The (210) facet of MgO [Fm-3m, no. 225] (slab thickness 15.9 Å, 1×1 surface unit cell, geometry optimized, interplanar distance at the cut 0.94 Å, mixed Mg/O termination on both faces) was studied in DFT-r2SCAN (remark: may be a surface state), where its ionisation potential (vacuum level minus highest occupied level) equals 5.57 eV. The (10-10) facet of AlN [P6₃mc, no. 186] (wurtzite-type, 18.8 Å slab after structural relaxation in the 1×1 in-plane cell, cut through the 1.79 Å gap between atomic planes, Al and N in the outermost layer of each face) was studied in DFT-r2SCAN (remark: may be a surface state), where its ionisation potential (vacuum level minus highest occupied level) equals 6.00 eV. Cleavage through a sheet of Bi on Si sites in the (100) plane of Si [Fd-3m] (1.69 Bi per nm² or 1 per 4 primitive cells of the plane, neutral cell, cut between atomic planes 1.36 Å apart, with Bi on the relaxed surface after cleaving) was studied in DFT-r2SCAN (remark: may be a surface state), where its ionization energy from the highest occupied level of the Bi-containing surface equals 4.73 eV.